DFT results

* trigonal Ge4Si3C [P3m1, trigonal], Sn-for-Ge substitution (Sn_Ge) (site 3 of 4), on 1 of 16 sublattice sites: GFN1-xTB (tight binding) (remark: doubtful: the cells may differ in a second way, such as a distortion that only some of them made, so their differences needn't come from the stated change) N(E) within ~0.4 eV of EF 0.184 states/eV per atom
* orthorhombic CoNi4Si5 [Cmmm, orthorhombic]: SCAN N(E) within ~0.4 eV of EF 0.320 states/eV per atom
* tetragonal Ta2Si [I4/mcm, tetragonal], Ga-for-Si substitution (Ga_Si), on 1 of 8 sublattice sites: DFT-PBE N(E) within ~0.4 eV of EF 0.597 states/eV per atom
* α-ZrSi: DFT (LDA) N(E) within ~0.4 eV of EF 0.320 states/eV per atom
* hexagonal ScCo3B2 [P6/mmm, hexagonal], C-for-B substitution (C_B), 25% C doping: AM05 N(E) within ~0.4 eV of EF 0.524 states/eV per atom
* trigonal NbSi3C4 [P3m1, trigonal], N-for-C substitution (N_C) (site 2 of 4), on 1 of 16 sublattice sites: DFT-r2SCAN N(E) within ~0.4 eV of EF 0.204 states/eV per atom
* SnPtS2Se2, Bi-for-Se substitution (Bi_Se) in a sheet, 25% Bi doping: DFT-PBEsol (remark: doubtful) N(E) within ~0.4 eV of EF 0.271 states/eV per atom
* rhombohedral MoRe3S4Te4 [R3m, rhombohedral], P-for-S substitution (P_S) (next to 3 Re), on 1 of 8 sublattice sites: DFT-PBEsol (remark: doubtful) N(E) within ~0.4 eV of EF 0.338 states/eV per atom
* Ba2SbVO6 [P4/mmm], neutral Cu interstitial, 30-atom cell: DFT-PBE N(E) within ~0.4 eV of EF 0.300 states/eV per atom, spin polarisation near the Fermi level 79.22 %, net spin magnetic moment per cell 4.687 μ_B, highest spin magnetic moment among all atomic sites 1.226 μ_B
* monoclinic Pt3PdSi4 [Pm, monoclinic], neutral N interstitial (N_i), 32 atoms per supercell: DFT-r2SCAN N(E) within ~0.4 eV of EF 0.209 states/eV per atom
* ThB6 [Pm-3m]: LDA+SOC (remark: doubtful: the k-mesh, or the interpolation on it, may be too coarse) N(E) within ~0.4 eV of EF 0.244 states/eV per atom
* cubic Li3TlTe3 [Pm-3m, cubic]: revTPSS (remark: doubtful) N(E) within ~0.4 eV of EF 0.339 states/eV per atom
* B2 NiAl [Pm-3m], Ga substituting for Al, 25% Ga: SCAN N(E) within ~0.4 eV of EF 0.444 states/eV per atom
* β-Sn-type InSb, Hg-for-In substitution (Hg_In), -1% equibiaxial strain parallel to (001), Hg doping level 25%: DFT (LDA) N(E) within ~0.4 eV of EF 0.431 states/eV per atom
* gamma-MoC [P-6m2]: DFT-PBE N(E) within ~0.4 eV of EF 0.232 states/eV per atom
* trigonal Ti2CrN3 [P-3m1, trigonal], Mo-for-Ti substitution (Mo_Ti), on 1 of 8 sublattice sites: DFT-PBEsol N(E) within ~0.4 eV of EF 0.454 states/eV per atom, spin polarisation near the Fermi level 9.59 %, net spin magnetic moment per cell 9.875 μ_B, highest spin magnetic moment among all atomic sites 2.328 μ_B